Computed values

r²SCAN run on cubic Mg₈Sn₃Ge [Pm3̄m, #221] finished: V_zz at the Mg nucleus = 0.033 ×10²¹ V/m², EFG asymmetry parameter η at the Mg site = 0.00, modulus of the magnesium nuclear quadrupole coupling e²Qq/h = 0.156 MHz, highest Mg NQR frequency = 0.047 MHz, V_zz at the Sn nucleus = -2.81 ×10²¹ V/m², EFG asymmetry parameter η at the Sn site = 0.00
r²SCAN run on rhombohedral K₃PtIn₃O₈ [R3̄m, #166] finished: average electron effective mass = 0.91 m_e